Computed values

rigid-ion Morse (force field) run on orthorhombic Si2GeO6 (space group C222), -1% biaxial strain in the (100) plane finished: energy relative to the unstrained cell = 1.772 meV/atom, mean in-plane stress, positive in tension = -1.901 GPa
PET-OMAD-S+D3(BJ) (machine-learned potential) run on tetragonal PbSnO2 (lead tin oxide) (space group P4/nmm), +1.6% biaxial strain in the (001) plane finished: energy relative to the unstrained cell = 4.106 meV/atom, mean in-plane stress, positive in tension = 2.286 GPa